Simulation summary

BaLa₂MgO₅ [Immm]
functional: r²SCAN
G: 56.2 GPa
Young's modulus: 145 GPa
Poisson coefficient: 0.29
volumetric mass density: 6.15 g/cm3
B: 116 GPa
universal anisotropy: 0.73

BaGd2Te4 [Pnma]
functional: r2SCAN+rVV10
G: 21.0 GPa
Young's modulus: 54.2 GPa
Poisson coefficient: 0.29
volumetric mass density: 6.35 g/cm3
B: 42.4 GPa
universal anisotropy: 0.15

Ca₃Ni [Cmcm]
functional: r2SCAN+rVV10
G: 13.3 GPa
Young's modulus: 34.2 GPa
Poisson coefficient: 0.28
volumetric mass density: 2.47 g/cm3
B: 25.5 GPa
universal anisotropy: 0.31

Ti₄GeC₂As [P6̄m2]
functional: r²SCAN
G: 114 GPa
Young's modulus: 280 GPa
Poisson coefficient: 0.23
volumetric mass density: 5.66 g/cm3
B: 171 GPa
universal anisotropy: 0.12

C₄H₃N₃O₄Zn [Pca2₁]
functional: r2SCAN+rVV10
G: 5.4 GPa
Young's modulus: 14.9 GPa
Poisson coefficient: 0.38
volumetric mass density: 2.18 g/cm3
B: 18.5 GPa
universal anisotropy: 2.2

CaY2Cu2Al7 [R-3m]
functional: r²SCAN
G: 66.4 GPa
Young's modulus: 159 GPa
Poisson coefficient: 0.20
volumetric mass density: 3.98 g/cm3
B: 87.1 GPa
universal anisotropy: 0.03

NbRuRhSn [I4̄m2]
functional: r²SCAN
G: 79.2 GPa
Young's modulus: 213 GPa
Poisson coefficient: 0.34
volumetric mass density: 10.7 g/cm3
B: 224 GPa
universal anisotropy: 0.81

AgNbF₆ [P3̄1c]
functional: r²SCAN
G: 4.7 GPa
Young's modulus: 12.3 GPa
Poisson coefficient: 0.29
volumetric mass density: 4.03 g/cm3
B: 9.1 GPa
universal anisotropy: 5.6

MoRhPd₂ [P4mm]
functional: r²SCAN
G: 96.1 GPa
Young's modulus: 252 GPa
Poisson coefficient: 0.31
volumetric mass density: 11.6 g/cm3
B: 219 GPa
universal anisotropy: 0.62

SrRuPdGe₂ [I4̄m2]
functional: r²SCAN
G: 56.6 GPa
Young's modulus: 140 GPa
Poisson coefficient: 0.23
volumetric mass density: 7.54 g/cm3
B: 81.4 GPa
universal anisotropy: 0.66

W2N3 [Cm]
functional: r²SCAN
G: 197 GPa
Young's modulus: 481 GPa
Poisson coefficient: 0.22
volumetric mass density: 12.5 g/cm3
B: 286 GPa
universal anisotropy: 0.06

Cd2TeSe [R3m]
functional: r2SCAN+rVV10
G: 13.9 GPa
Young's modulus: 37.9 GPa
Poisson coefficient: 0.37
volumetric mass density: 5.70 g/cm3
B: 47.3 GPa
universal anisotropy: 1.2

Ca₂MgCu₃Ga₄ [P4̄m2]
functional: r²SCAN
G: 29.6 GPa
Young's modulus: 77.7 GPa
Poisson coefficient: 0.31
volumetric mass density: 5.17 g/cm3
B: 68.9 GPa
universal anisotropy: 0.52

NH₄VP₂O₇ [P2₁/c]
functional: r2SCAN+U
G: 40.9 GPa
Young's modulus: 99.5 GPa
Poisson coefficient: 0.22
volumetric mass density: 2.68 g/cm3
B: 55.2 GPa
universal anisotropy: 0.83

Nb₂V₃Si₄ [P2₁/c]
functional: r²SCAN
G: 111 GPa
Young's modulus: 281 GPa
Poisson coefficient: 0.27
volumetric mass density: 5.97 g/cm3
B: 199 GPa
universal anisotropy: 0.14

SrNiZrS₃ [Cmcm]
functional: r²SCAN
G: 39.6 GPa
Young's modulus: 102 GPa
Poisson coefficient: 0.29
volumetric mass density: 4.76 g/cm3
B: 79.6 GPa
universal anisotropy: 1.6